Task: estimate the r²SCAN molecular dynamics result for the recoil ejection of Mo from the surface of initially bare Mo(110), then modified (added N: 1.2 per nm²) (kick along the outward normal to the Mo atom, which has 10 Mo-Mo and 1 Mo-N bonds to the surface and lies 1.10 Å below the highest atom, 0.84 nm² cell at 0 K) (remark: not checked against measurements).
Answer: estimated outward kinetic energy of the ejected Mo atom after a recoil of 9.643 eV 0.23 eV and estimated outward kinetic energy of the ejected Mo atom after a recoil of 10.32 eV 1.23 eV